Computed values

| crystal | symmetry | case | theory | remark | result |
|---|---|---|---|---|---|
| InAl7N8 | Cm | Si on N's site, an ordered alloy, on the 2a site with 4 Al neighbours at a mean 1.94 Å | DFT-r2SCAN | - | silicon Bader net charge at a total defect charge of +5 1.67 e; silicon Bader net charge at a total defect charge of +1 -1.64 e; silicon Bader net charge at a total defect charge of 0 -2.21 e; silicon Bader net charge at a total defect charge of -1 -2.76 e |
| Si on Ti's site in a stack of monoclinic HfO2(001) between Ti3AlC(001) electrodes | - | in the electrode's outer plane at interface 1, at a site bonded to 4 Al + 1 C + 1 O, 7.5×10¹³ per cm² | DFT-PBEsol | one site in one model; includes another atom's leaving its site | Bader partial charge of Si -0.45 e |
| As<sub>2</sub>Se<sub>3</sub> | C2/m | Si<sub>i</sub> | r2SCAN+rVV10 | - | silicon Bader net charge at a total defect charge of +4 2.20 e; silicon Bader net charge at a total defect charge of +2 1.92 e; silicon Bader net charge at a total defect charge of +1 1.84 e; silicon Bader net charge at a total defect charge of 0 1.90 e |
| hexagonal CdSe | - | Si<sub>Se</sub> | r2SCAN+rVV10 | this charge state isn't settled | silicon Bader net charge at a total defect charge of 0 -0.23 e |
| Si adatom on free-standing monolayer 2H-MoTe<sub>2</sub> | - | - | DFT-HSE06 | the same atoms are lower as another defect; such sites, shapes and spins missed their lab check | net atomic charge of Si from Bader analysis, charge state +1 0.51 e; overall spin moment when the charge is 0 2 μB; nearest-neighbor Si–Te distance in charge state 0 2.55 Å; height of silicon above the surface atomic plane of the 2D layer (charge state 0) 2.47 Å; net atomic charge of Si from Bader analysis, charge state 0 0.15 e; nearest-neighbor Si–Te distance in charge state -1 2.60 Å |
| clean mixed-dimer InP(001)-(2×4) surface | - | neutral Si atom on In's site, 2.77 nm² supercell | r2SCAN+rVV10 | - | Bader charge of the Si atom (in the top atomic layer) 0.31 e; Bader charge of the Si atom (in the second atomic layer (a fourfold site next to one cation)) 1.35 e; Bader charge of the Si atom (in the second atomic layer (a fourfold site next to two cations)) 0.65 e; Bader charge of the Si atom (in the second atomic layer (a threefold site next to one cation)) 0.78 e; Bader charge of the Si atom (in the fourth atomic layer) 2.01 e; Bader charge of the Si atom (in the sixth atomic layer) 1.97 e |
| beta-Ga<sub>2</sub>O<sub>3</sub> | - | Si<sub>i</sub> | DFT-r2SCAN | this charge state isn't settled | silicon Bader net charge at a total defect charge of +4 3.31 e; silicon Bader net charge at a total defect charge of +2 2.54 e |
| trigonal Te | P3121 | Si on Te's site | r2SCAN+rVV10 | - | silicon Bader net charge at a total defect charge of 0 0.42 e; silicon Bader net charge at a total defect charge of -2 0.38 e |
| rutile TiO2 | P42/mnm | Si on Ti's site | DFT-r2SCAN | - | silicon Bader net charge at a total defect charge of +2 3.34 e; silicon Bader net charge at a total defect charge of 0 3.32 e |
| cubic BAs | - | Si<sub>i</sub> | DFT-r2SCAN | - | silicon Bader net charge at a total defect charge of +2 1.17 e; silicon Bader net charge at a total defect charge of 0 1.35 e; silicon Bader net charge at a total defect charge of -1 2.00 e |
| m-ZrO<sub>2</sub> | - | Si<sub>Zr</sub> | DFT-r2SCAN | this charge state isn't settled | silicon Bader net charge at a total defect charge of +4 3.31 e; silicon Bader net charge at a total defect charge of +3 3.31 e; silicon Bader net charge at a total defect charge of +2 3.29 e |
| HfZrO4 | P21 | Si on Hf's site, an ordered alloy | DFT-r2SCAN | this charge state isn't settled | silicon Bader net charge at a total defect charge of +4 3.31 e; silicon Bader net charge at a total defect charge of +3 3.31 e; silicon Bader net charge at a total defect charge of +2 3.30 e; silicon Bader net charge at a total defect charge of +1 3.30 e |
| α-cristobalite SiO<sub>2</sub>(101) with 4.9 F atoms per nm² | - | top Si atom (originally bonded to 3 O and 1 F) carrying 1 CH3COO (the surface has 1 F fewer), 1.63 nm² supercell | r2SCAN+rVV10 | - | q<sub>Bader</sub>(Si) 3.35 e; summed ligand Bader charge -0.82 e; displacement of the Si atom away from the surface 0.00 Å; shortest Si-surface bond distance, d<sub>min</sub> 1.61 Å; number of surface atoms still bonded to the Si atom 3 |
| GaSb-I | - | Si<sub>Sb</sub> | r2SCAN+rVV10 | - | silicon Bader net charge at a total defect charge of -1 -0.19 e |
| tetragonal BaTiO<sub>3</sub> | P4mm | Si<sub>i</sub> | DFT-r2SCAN | the perfect host is probably unstable at 0 K | silicon Bader net charge at a total defect charge of +4 3.18 e |
| ZnInGaO<sub>4</sub> | R3m | Si<sub>Zn</sub> | DFT-r2SCAN | - | silicon Bader net charge at a total defect charge of +2 3.29 e |